Crystal  Symmetry  Functional  Bulk modulus K [GPa]
CaCuN  P42/mmc  DFT (PBEsol)  104
Pd2CuAl3  P-3m1  MACE-MPA-0 (machine-learned potential)  141